DFT results

- AsCaP (Pm), at 300 K: DFT-r2SCAN upper cut-off frequency enclosing 50% of the integrated spectral thermal conductivity κ(ω) 60 cm^-1, upper cut-off frequency enclosing 90% of the integrated spectral thermal conductivity κ(ω) 142 cm^-1